Simulation summary

Compound, Symmetry, Case, Functional, Result
nickel platinum germanide NiPtGe, "Pnma, no. 62", compare: structure, RPBE against the same structure, energy in RPBE above the lower structure in its try's report 24 meV per atom
Mn-Ni-Zn compound MnNiZn, "I4mm, no. 107", (001) surface, RPBE, adsorption energy of C by RPBE 1.50 eV; adsorption energy of O by RPBE -0.16 eV; adsorption energy of C less that of O by RPBE 1.66 eV